Simulation summary

## O vacancy with 2 N in place of 2 O beside it near the interface of amorphous HfO2 on amorphous SiO2, 1.2 Å into the a-HfO2 from interface 1
DFT-r2SCAN results
remark: one site in one model; shallow levels aren't counted; involves a charge at which two N have bonded as N2 or its anion; the defect moves or rebonds away from this site; a nearby site is lower; a lower state of another sort isn't counted
stable charge with the Fermi level at the VBM of amorphous HfO2: 6 e
stable charge with the Fermi level at the CBM of amorphous HfO2: -2 e